Calculated properties

ScRuGa3 (Pm-3m) | PBEsol | DOS near EF (about ±0.4 eV) 0.359 states/eV per atom
AlGaSeS (P3m1, No. 156), freestanding sheet, thickness 1 layer | PBEsol+D3 | hole effective mass (harmonic mean over directions) 0.257 mₑ
SbTeBr (P3m1), sheet, 1 layer | r²SCAN+D3(BJ) (remark: doubtful) | ionisation energy 6.5 eV
Ga6P5Sb (Cm) | PBEsol | E_form -0.2 eV per atom
SnHgAg2SSe3 (Cm, No. 8), gallium substitutional on mercury, 1 of 4 replaced | TPSS | theoretical HOMO-LUMO energy gap ΔEHL 0.000 eV
NbYSi (P4/nmm, No. 129), scandium substitutional on niobium, 1 of 8 replaced | r²SCAN | a 4.046 angstrom | lattice constant c 7.723 angstrom | average of the 8 shortest interatomic distances from the doping site 2.858 angstrom | relative change in volume per atom 1.079 %
Au3AgC4N4S4 (P1, No. 1) | AM05 (remark: doubtful: it includes the strain energy of another functional's geometry) | energy relative to the composition-weighted average of AgCNS and AuCNS in their C2/c forms 1.165 meV/atom
ZrLa7 (Fm-3m, No. 225), lutetium substitutional on lanthanum (next to 12 La), 1 of 28 replaced | PET-OMAD-S (machine-learned potential) | energy of substitution -0.4 eV